N3TiVZr in P3m1, trigonal, +2.4% biaxial strain in the (0001) plane by revTPSS -> electronic DOS in a window of about ±0.2 eV centered on the Fermi energy 0.547 states/eV per atom, energy difference ΔE with respect to the unstrained lattice 14.69 meV/atom, half-trace of the in-plane stress tensor (compression negative) 9.640 GPa
PtV2S6 in C2/m, +2% uniaxial strain along [010] by HSE12 -> electronic DOS in a window of about ±0.2 eV centered on the Fermi energy 0.116 states/eV per atom
Cl in I4/mmm, tetragonal by rVV10 -> electronic DOS in a window of about ±0.2 eV centered on the Fermi energy 0.462 states/eV per atom, ⟨v_F⟩ 11.00 10⁵ m/s
Fe3O5Sr2 in Immm, orthorhombic, on the lattice of Sr2Cu3O5 by BEEF-vdW -> electronic DOS in a window of about ±0.2 eV centered on the Fermi energy 0.399 states/eV per atom, spin polarization P close to the Fermi level -73.58 %, maximum atom-resolved spin moment 3.427 μB
Al4AsN2Sb in Pmm2, orthorhombic, +2% biaxial strain in the (100) plane by DFT-LDA -> electronic DOS in a window of about ±0.2 eV centered on the Fermi energy 0.225 states/eV per atom
FeCoIn in I4mm by DFT (r2SCAN) -> electronic DOS in a window of about ±0.2 eV centered on the Fermi energy 0.599 states/eV per atom, ⟨v_F⟩ 4.320 10⁵ m/s, spin polarization P close to the Fermi level -57.85 %, G_Hill 59.28 GPa, E_VRH 153.5 GPa, elastic stiffness coefficient c11 179.0 GPa
TaRhNiZn in I-4m2 by OFR2 (remark: doubtful: the average over energy may be far from the value at the Fermi level itself, and can even change the other way) -> electronic DOS in a window of about ±0.2 eV centered on the Fermi energy 0.576 states/eV per atom, ⟨v_F⟩ 1.609 10⁵ m/s
Al7Lu3 in Cmmm, orthorhombic by DFT (r2SCAN) -> electronic DOS in a window of about ±0.2 eV centered on the Fermi energy 0.521 states/eV per atom
CrMoN4Nb2 in P-6m2, hexagonal by DFT-LDA -> electronic DOS in a window of about ±0.2 eV centered on the Fermi energy 0.445 states/eV per atom
PSb2Sc4Se in P4/mmm, tetragonal by hybrid DFT (HSE06) -> electronic DOS in a window of about ±0.2 eV centered on the Fermi energy 0.221 states/eV per atom, G_Hill 52.73 GPa, E_VRH 130.4 GPa, elastic stiffness coefficient c11 188.8 GPa, elastic stiffness coefficient c12 28.07 GPa, elastic stiffness coefficient c13 30.56 GPa
YCu3B2 in P6/mmm by DFT-LDA -> electronic DOS in a window of about ±0.2 eV centered on the Fermi energy 0.548 states/eV per atom
PdTa in P4/mmm, tetragonal by DFT (r2SCAN) -> electronic DOS in a window of about ±0.2 eV centered on the Fermi energy 0.732 states/eV per atom, ⟨v_F⟩ 5.491 10⁵ m/s, G_Hill 78.10 GPa, E_VRH 209.7 GPa, elastic stiffness coefficient c11 400.0 GPa, elastic stiffness coefficient c12 109.9 GPa
Fe5Si in P4/mmm, tetragonal by hybrid DFT (HSE06) -> electronic DOS in a window of about ±0.2 eV centered on the Fermi energy 0.405 states/eV per atom, spin polarization P close to the Fermi level -40.18 %, G_Hill 51.65 GPa, E_VRH 134.9 GPa, elastic stiffness coefficient c11 142.3 GPa, elastic stiffness coefficient c12 86.22 GPa
CrHfN in P4/nmm, tetragonal by BEEF-vdW -> electronic DOS in a window of about ±0.2 eV centered on the Fermi energy 0.543 states/eV per atom
Ge4IrNiZr2 in Pm, monoclinic by DFT-LDA -> electronic DOS in a window of about ±0.2 eV centered on the Fermi energy 0.364 states/eV per atom
Ag4CuIn in F-43m, cubic by hybrid DFT (HSE06) -> electronic DOS in a window of about ±0.2 eV centered on the Fermi energy 0.324 states/eV per atom
EuRbSe2 in R-3m, rhombohedral by PBEsol+SOC -> electronic DOS in a window of about ±0.2 eV centered on the Fermi energy 1.123 states/eV per atom, maximum atom-resolved spin moment 6.219 μB, maximum magnitude of the site-projected orbital moment 0.733 μB
Y2Sc2O in P4/mmm, at 8 GPa by DFT (PBEsol) -> electronic DOS in a window of about ±0.2 eV centered on the Fermi energy 0.976 states/eV per atom
CuHfRu2 in P4/mmm, tetragonal, at 8 GPa by hybrid DFT (HSE06) -> electronic DOS in a window of about ±0.2 eV centered on the Fermi energy 0.600 states/eV per atom, ⟨v_F⟩ 7.132 10⁵ m/s
Au2In2Sn in P-3m1 by DFT-LDA (remark: doubtful: the k-mesh, or the interpolation on it, may be too coarse) -> electronic DOS in a window of about ±0.2 eV centered on the Fermi energy 0.392 states/eV per atom
Co7Ag in Fmm2, +3% biaxial strain in the (001) plane by r2SCAN-L -> electronic DOS in a window of about ±0.2 eV centered on the Fermi energy 0.917 states/eV per atom, spin polarization P close to the Fermi level -70.14 %, maximum atom-resolved spin moment 1.770 μB
FeSe in P6_3/mmc, hexagonal by DFT-LDA -> electronic DOS in a window of about ±0.2 eV centered on the Fermi energy 1.144 states/eV per atom, ⟨v_F⟩ 2.561 10⁵ m/s, spin polarization P close to the Fermi level -35.12 %, maximum atom-resolved spin moment 1.777 μB
InMg5 in Amm2, orthorhombic by rMS-RPBEl -> electronic DOS in a window of about ±0.2 eV centered on the Fermi energy 0.417 states/eV per atom
In3Rh4Sc in R-3m, rhombohedral by HISS -> electronic DOS in a window of about ±0.2 eV centered on the Fermi energy 0.257 states/eV per atom
CoNi5Pd3Pt in Pmm2, orthorhombic by DFT (PBEsol) -> electronic DOS in a window of about ±0.2 eV centered on the Fermi energy 1.341 states/eV per atom, spin polarization P close to the Fermi level -64.91 %, maximum atom-resolved spin moment 1.911 μB
FeMnNi5Pt in Amm2, orthorhombic by DFT-LDA -> electronic DOS in a window of about ±0.2 eV centered on the Fermi energy 0.859 states/eV per atom, spin polarization P close to the Fermi level -22.48 %, maximum atom-resolved spin moment 3.205 μB
VTi2Si2C5 in P3m1, +3% biaxial strain in the (11-20) plane by AM05 -> electronic DOS in a window of about ±0.2 eV centered on the Fermi energy 0.511 states/eV per atom, spin polarization P close to the Fermi level 23.93 %, maximum atom-resolved spin moment 0.356 μB
C3Mo2Ti2 in R3m, rhombohedral, on the lattice of Ti2Cr2C3 by DFT (PBEsol) -> electronic DOS in a window of about ±0.2 eV centered on the Fermi energy 0.533 states/eV per atom
Ge6MoV2 in C222, orthorhombic by vdW-DF2 -> electronic DOS in a window of about ±0.2 eV centered on the Fermi energy 0.611 states/eV per atom
CrPd3 in I4/mmm, tetragonal, -2.4% biaxial strain in the (001) plane, other dimensions held by WC -> electronic DOS in a window of about ±0.2 eV centered on the Fermi energy 1.175 states/eV per atom, spin polarization P close to the Fermi level 57.33 %, maximum atom-resolved spin moment 2.475 μB
Ti2Mo5 in I4/mmm by r2SCAN+SOC -> electronic DOS in a window of about ±0.2 eV centered on the Fermi energy 0.781 states/eV per atom
Au2In2Pd in P-3m1, trigonal by DFT (r2SCAN) -> electronic DOS in a window of about ±0.2 eV centered on the Fermi energy 0.356 states/eV per atom